Calculated properties

Compound  Symmetry  System  Method  Remark  Result
orthorhombic GaInCu$_{2}$O$_{4}$  Imm2  S dopant on an O site (site 4 of 4), 1 in 16  TM  doubtful: it includes the strain energy of another functional's geometry  ΔE$_{sub}$ 2.50 eV
L12 Ru$_{3}$Nb  -  Zr dopant on a Ru site, 1 in 24  HSE06 hybrid DFT  -  density of states within about 0.4 eV of the Fermi energy 0.824 states/eV per atom
MgTl2SnS4  I-42m  Ti substituting for Sn, 1 in 4  evGW@r²SCAN  -  calculated largest E$_{g}$ near the Fermi energy 2.174 eV; calculated ε(lowest unoccupied) − ε(highest occupied) 2.174 eV
orthorhombic BiSc$_{3}$Te$_{2}$  Immm  -  DFT (PBEsol)  -  heat of formation -1.03 eV/atom